First-principles data

With HSE06, we obtain for N on O's site next to N on O's site in cubic Y2O3 (Ia-3) (charge +2, spin 1, about C2 symmetry, nucleus: O with 4 Y at 2.17 to 2.36 Å, 4.66 Å from the atom with the most spin, mean of 2 alike) a ¹⁷O hyperfine coupling (A_xx + A_yy + A_zz)/3 of -1.10 MHz, a ¹⁷O anisotropic hfi parameter (A∥ − a)/2 of -0.40 MHz, a ¹⁷O quadrupolar coupling constant C_Q of -0.78 MHz, a η of 0.65, a site spin magnetisation (Voronoi-cell integration) of 0.005 electrons and a spin-up minus spin-down p occupation in the atom's PAW sphere of 0.004 electrons.

With binary-encounter-Bethe (BEB) theory on G0W0 levels//ωB97X-D3(BJ), we obtain for gaseous V(O)H2 (name: dihydridooxovanadium) (remark: not checked against measurements) a Maxwellian electron-impact ionization rate coefficient at T_e = 2 eV of 1.5e-16 m³/s, a Maxwellian electron-impact ionization rate coefficient at T_e = 3 eV of 1.3e-15 m³/s, a Maxwellian electron-impact ionization rate coefficient at T_e = 5 eV of 8.9e-15 m³/s and a Maxwellian electron-impact ionization rate coefficient at T_e = 10 eV of 4.5e-14 m³/s.

Calculations on gaseous V(NtBu)I3 (name: (tert-butylimido)triiodovanadium) with ωB97M-V//ωB97X-D3(BJ) yield a cation relaxation energy (E_relaxed − E_neutral geometry) of -0.19 eV and an anion relaxation energy (E_relaxed − E_neutral geometry) of -0.50 eV.

Calculations on H_i near the SiO2/Si-strained Si0.75Ge0.25(110) interface (host a-SiO2, depth from interface 1: 1.3 Å, bonded neighbors: 1 O at q = +1, 1 Si at q = -1) with r2SCAN (remark: one site in one model; a metastable level in HSE06; its rebonding leaves an atom further out short of a bond; the same calculation in HSE06 missed its lab check) yield a (+1/0) charge transition level above the VBM of Si0.75Ge0.25 of 0.23 eV and a (0/-1) charge transition level above the VBM of Si0.75Ge0.25 of 0.04 eV.